formula  space group  system  functional  remark  result
α-Al2O3  R-3c  La on Al's site, net spin 2 μB at charge +2 and 1 μB at charge +1  HSE06 hybrid DFT  the carrier moves to other atoms on the way, and a lower barrier may exist; the carrier changes its orbital on the way; such barriers missed their lab check, and real ones can be far lower  classical capture barrier from the configuration-coordinate curves (hole capture at charge +1) 0.14 eV; Marcus capture barrier (hole capture at charge +1) 0.14 eV
β-gallia  -  (F_O + Vac_Ga) complex, Ga site: 4-fold O coordination, mean distance 1.84 Å, O site: 3-fold Ga coordination, mean distance 1.91 Å, net moment 1 μB (q = -1) and 0 μB (q = -2), metastable geometry for q = -1  r2SCAN meta-GGA  the host also self-traps holes; from an extrapolated curve; such barriers missed their lab check, and real ones can be far lower  classical capture barrier from the configuration-coordinate curves (hole capture at charge -2) 0.02 eV; Marcus capture barrier (hole capture at charge -2) 0.00 eV
zinc-blende GaAs  F-43m  Ag on Ga's site, net spin 2 μB at charge 0 and 1 μB at charge -1  HISS  from an extrapolated curve; such barriers missed their lab check, and real ones can be far lower  classical capture barrier from the configuration-coordinate curves (electron capture at charge 0) 2.37 eV; classical capture barrier from the configuration-coordinate curves (hole capture at charge -1) 0.17 eV
4H-SiC  P63mc  S on C's site next to interstitial N, on the hexagonal site of C, net spin 1 μB at charge 0 and 0 μB at charge -1, in a metastable form at charge 0  HISS  one charge is never the lowest (negative U); such barriers missed their lab check, and real ones can be far lower  classical capture barrier from the configuration-coordinate curves (electron capture at charge 0) 0.42 eV; Marcus capture barrier (electron capture at charge 0) 0.54 eV; Marcus capture barrier (hole capture at charge -1) 0.34 eV
monoclinic zirconium oxide  P2₁/c  As_O, O site with 3 Zr ligands, mean bond length 2.09 Å, net spin moment 1 μB when the charge is +6 and 0 μB when it is +5, metastable geometry at charge +5  HSE06 hybrid DFT  it has rearranged away from the named sites; one charge is never the lowest (negative U); an unsure charge correction; such barriers missed their lab check, and real ones can be far lower  classical capture barrier from the configuration-coordinate curves (electron capture at charge +6) 1.70 eV; Marcus capture barrier (electron capture at charge +6) 1.38 eV
monoclinic hafnium dioxide  -  (W_Hf + Vac_O) complex, O site with Hf coordination number 3 and average bond distance 2.08 Å, supercell moment 3 μB for charge -1, 2 μB for charge -2  HISS  the spin is unsure; the carrier changes its orbital on the way; from an extrapolated curve; such barriers missed their lab check, and real ones can be far lower  classical capture barrier from the configuration-coordinate curves (electron capture at charge -1) 0.01 eV
hexagonal lanthanum(III) oxide  -  Ge_La, total spin moment of 0 μB in the -1 charge state and 1 μB in the -2 charge state  HISS  one charge is never the lowest (negative U); one vibration describes it poorly; such barriers missed their lab check, and real ones can be far lower  classical capture barrier from the configuration-coordinate curves (electron capture at charge -1) 0.52 eV
anatase (titanium(IV) oxide)  -  Ni_Ti, total spin moment of 1 μB in the +1 charge state and 0 μB in the 0 charge state  DD-r2SCAN  the same atoms are lower as another defect; a lower electronic state was found; the host also self-traps holes; from an extrapolated curve; such barriers missed their lab check, and real ones can be far lower  classical capture barrier from the configuration-coordinate curves (hole capture at charge 0) 0.01 eV; Marcus capture barrier (hole capture at charge 0) 0.01 eV
zincblende SiGe  F4̄3m  (Vac_Si + Oᵢ) complex, alloy with ordered site occupancy, spin-only moment 1 μ_B at charge state -1, 0 μ_B at charge state -2  DD-r2SCAN  the same atoms are lower as another defect; such barriers missed their lab check, and real ones can be far lower  classical capture barrier from the configuration-coordinate curves (electron capture at charge -1) 0.01 eV; Marcus capture barrier (electron capture at charge -1) 0.01 eV; Marcus capture barrier (hole capture at charge -2) 0.93 eV
α-quartz silicon(IV) oxide  -  (Al_Si + Hᵢ) complex, total spin moment of 1 μB in the +1 charge state and 0 μB in the 0 charge state  HISS  from an extrapolated curve; such barriers missed their lab check, and real ones can be far lower  classical capture barrier from the configuration-coordinate curves (hole capture at charge 0) 0.09 eV; Marcus capture barrier (hole capture at charge 0) 0.11 eV
diamond cubic Si  Fd-3m  C on Si's site next to N on Si's site, net spin 1 μB at charge 0 and 0 μB at charge -1  HISS  such barriers missed their lab check, and real ones can be far lower  classical capture barrier from the configuration-coordinate curves (electron capture at charge 0) 0.32 eV; Marcus capture barrier (electron capture at charge 0) 0.28 eV; Marcus capture barrier (hole capture at charge -1) 0.67 eV
cadmium(II) telluride (CdTe)  -  Os_Cd, total spin moment of 2 μB in the 0 charge state and 3 μB in the -1 charge state  HSE06 hybrid DFT  the spin is unsure; a lower electronic state was found; such barriers missed their lab check, and real ones can be far lower  classical capture barrier from the configuration-coordinate curves (electron capture at charge 0) 0.00 eV; Marcus capture barrier (electron capture at charge 0) 0.00 eV; Marcus capture barrier (hole capture at charge -1) 1.49 eV
h-BN  P63/mmc  B on N's site, net spin 1 μB at charge +1 and 0 μB at charge 0  DD-r2SCAN  one vibration describes it poorly; from an extrapolated curve; such barriers missed their lab check, and real ones can be far lower  classical capture barrier from the configuration-coordinate curves (hole capture at charge 0) 0.14 eV
zinc monoxide (ZnO)  -  (Cu_Zn + Vac_O) complex, total spin moment of 0 μB in the +1 charge state and 1 μB in the 0 charge state  HSE06 hybrid DFT  a lower electronic state was found; one charge is never the lowest (negative U); one vibration describes it poorly; from an extrapolated curve; such barriers missed their lab check, and real ones can be far lower  classical capture barrier from the configuration-coordinate curves (electron capture at charge +1) 0.24 eV; Marcus capture barrier (electron capture at charge +1) 0.26 eV; Marcus capture barrier (hole capture at charge 0) 0.01 eV
aluminium nitride (AlN)  -  (Si_Al + Vac_Al) complex, total spin moment of 2 μB in the 0 charge state and 1 μB in the -1 charge state  HSE06 hybrid DFT  the carrier moves to other atoms on the way, and a lower barrier may exist; the carrier changes its orbital on the way; from an extrapolated curve; such barriers missed their lab check, and real ones can be far lower  classical capture barrier from the configuration-coordinate curves (hole capture at charge -1) 1.40 eV
germanium (Ge)  -  (Al_Ge + Al_Ge) complex, total spin moment of 1 μB in the -1 charge state and 0 μB in the -2 charge state  HISS  the pair isn't bound at some charges; such barriers missed their lab check, and real ones can be far lower  classical capture barrier from the configuration-coordinate curves (electron capture at charge -1) 0.12 eV; Marcus capture barrier (electron capture at charge -1) 0.16 eV; Marcus capture barrier (hole capture at charge -2) 0.11 eV
quartz-type germanium oxide  -  Vac_Ge, total spin moment of 1 μB in the -1 charge state and 0 μB in the -2 charge state, with a metastable structure in the -1 charge state  HISS  one charge is never the lowest (negative U); the carrier changes its orbital on the way; one vibration describes it poorly; such barriers missed their lab check, and real ones can be far lower  classical capture barrier from the configuration-coordinate curves (electron capture at charge -1) 0.29 eV; Marcus capture barrier (electron capture at charge -1) 0.03 eV; Marcus capture barrier (hole capture at charge -2) 0.56 eV
indium gallium zinc oxide (InGaZnO₄)  P2/m  (N_O + Hᵢ) complex, cation-ordered model, O sublattice site surrounded by 2 Ga + 2 Zn at 2.03 Å on average, spin moment 1 μB at charge +1 and 0 μB at charge 0, higher-energy local minimum at charge 0  r2SCAN meta-GGA  one charge is never the lowest (negative U); the pair isn't bound at some charges; such barriers missed their lab check, and real ones can be far lower  classical capture barrier from the configuration-coordinate curves (electron capture at charge +1) 0.01 eV
magnesium monoxide (MgO)  -  Pd_Mg, total spin moment of 0 μB in the +2 charge state and 1 μB in the +1 charge state  DD-r2SCAN  the carrier changes its orbital on the way; such barriers missed their lab check, and real ones can be far lower  classical capture barrier from the configuration-coordinate curves (hole capture at charge +1) 0.19 eV; Marcus capture barrier (hole capture at charge +1) 0.13 eV
gallium mononitride (GaN)  -  (Ca_Ga + Mn_Ga) complex, total spin moment of 4 μB in the -1 charge state and 5 μB in the -2 charge state  r2SCAN meta-GGA  the pair isn't bound at some charges; such barriers missed their lab check, and real ones can be far lower  classical capture barrier from the configuration-coordinate curves (electron capture at charge -1) 0.10 eV; Marcus capture barrier (electron capture at charge -1) 0.10 eV; Marcus capture barrier (hole capture at charge -2) 0.97 eV
bixbyite indium sesquioxide  -  (Fᵢ + Hᵢ) complex, total spin moment of 1 μB in the +1 charge state and 0 μB in the 0 charge state  HISS  the host also self-traps holes; from an extrapolated curve; such barriers missed their lab check, and real ones can be far lower  classical capture barrier from the configuration-coordinate curves (hole capture at charge 0) 0.03 eV; Marcus capture barrier (hole capture at charge 0) 0.05 eV
antiferrodistortive strontium titanium oxide  -  Cu_Ti, total spin moment of 1 μB in the 0 charge state and 2 μB in the -1 charge state, with a metastable structure in the 0 charge state  HSE06 hybrid DFT  may be a broken-symmetry spin state; the carrier changes its orbital on the way; depends on the cell's size; may include a distortion of the host itself; from an extrapolated curve; such barriers missed their lab check, and real ones can be far lower  classical capture barrier from the configuration-coordinate curves (electron capture at charge 0) 1.00 eV; classical capture barrier from the configuration-coordinate curves (hole capture at charge -1) 0.15 eV
rhombohedral perovskite lanthanum aluminum oxide  -  Vac_Al, total spin moment of 2 μB in the +1 charge state and 1 μB in the 0 charge state, with a metastable structure in the 0 charge state  r2SCAN meta-GGA  the same atoms are lower as another defect; from an extrapolated curve; such barriers missed their lab check, and real ones can be far lower  classical capture barrier from the configuration-coordinate curves (hole capture at charge 0) 0.14 eV; Marcus capture barrier (hole capture at charge 0) 0.16 eV